DFT results

formula & symmetry & method & remark & calculated band gap [eV] \\
\hline
CsInSb3As & P1 & r2SCAN+rVV10 & - & 1.32 \\
Bi$_{7}$Cs$_{3}$ & P2$_{1}$2$_{1}$2$_{1}$ & HSE06 hybrid DFT & - & 0.47 \\
HfZrRuTe & P4/nmm & HSE06 hybrid DFT & - & 0.00 \\
CuZn2Al & P4mm & DFT (PBEsol) & - & 0.00 \\
YInSe3 & R3m & r2SCAN+rVV10 & - & 1.07 \\
Fe3CoSi4 & P3 & r2SCAN meta-GGA & - & 0.00 \\
In2TiS5 & C2/m & HSE06 hybrid DFT & - & 1.66 \\
La$_{14}$O$_{45}$Ti$_{12}$ & P$\bar{3}$ & r2SCANh & - & 3.91 \\
AsGeTi & P4/nmm & DFT (PBEsol) & - & 0.00 \\
Y2CSe & R-3m & HSE06 hybrid DFT & - & 0.36 \\
AuBiNa$_{2}$ & Cmcm & r2SCAN+rVV10 & - & 0.49 \\
GeRhTe & Pbca & HSE06 hybrid DFT & - & 0.66 \\
Dy$_{3}$LuO$_{6}$ & Ia$\bar{3}$ & HSE06 hybrid DFT & 4f levels left out & 5.34 \\
Cd$_{3}$MgTe$_{4}$ & P$\bar{4}$3m & G0W0 with spin-orbit coupling & - & 2.06 \\
GaSbSi & P4$_{1}$2$_{1}$2 & r2SCANh & - & 1.61 \\
GeSi$_{2}$ & R$\bar{3}$m & HSE06 hybrid DFT & - & 1.05 \\